First-principles data

a-Al2O3 (7.2 OH/nm²), surface O atom (bonded to H and 2 Al, and to Hf of the adsorbate; donating an H bond to O; 1.4 Å below the adsorbate-free surface's top heavy atom) beside intact adsorbed HfCl4, surface coverage 0.90 nm⁻²; HSE06 ΔSCF on r2SCAN+rVV10 geometries (remark: its lab check passed, but had no case like this; one small patch, and a learned potential made the glass; the surface is metastable, as it has a lower form; a bond of the surface opens); EB(O 1s) (adsorbate-free surface E_vac = 0, calibrated to one experimental line): 537.37 eV; O 1s binding energy shift relative to the substrate peak: 1.38 eV
bare NiSi(010), in the setting Pnma, whose b is the shortest axis, O atom (in O3Ru; bonded to Ru, and to 2 Ni of the surface) of reacted RuO4 (split into O3Ru (on Ni and Si) and O (on Si)), coverage 0.89 per nm²; PBEsol ΔSCF on r2SCAN+rVV10 geometries (remark: its lab check passed, but had no case like this; the thin slab distorts; the surface is metastable, as it has a lower form; other products may be lower); Fermi-referenced O 1s XPS binding energy calibrated to a single measured peak: 530.01 eV